First-principles data

monoclinic HfO2, tin–oxygen complex (Sn_Hf–O_i), charge -1, spin 1/2, about C1 symmetry, nucleus: Hf with 8 O at 2.05 to 2.33 Å, 2.18 Å from the atom with the most spin
functional: HSE06
remark: this charge is never the stable one; the isotropic part lacks core polarization
¹⁷⁷Hf HFC principal value A_ii (lowest in magnitude): -20.1 MHz
intermediate-magnitude principal value of the ¹⁷⁷Hf hyperfine tensor: -21.0 MHz
¹⁷⁷Hf principal hyperfine coupling constant (largest in magnitude): -22.6 MHz